According to ωB97X-D3(BJ), the encounter complex for gas-phase conversion of NbH₃Cl₂ and BH₃ into NbH₄Cl and BH₂Cl by ligand exchange (spin-zero state) has a Mayer bond order of the additional H–B bond between the two reactants of 0.66 and a Hirshfeld group charge Q of the atoms originating from the first reactant of 0.07 e. According to ωB97X-D3(BJ), the encounter complex for gas-phase conversion of WH₂Br₃ and BH₃ into WH₃Br₂ and BH₂Br by ligand exchange (doublet state) has a Mayer bond order of the additional H–B bond between the two reactants of 0.61, a Hirshfeld group charge Q of the atoms originating from the first reactant of -0.06 e and a Nα − Nβ on the first reactant fragment of 0.98.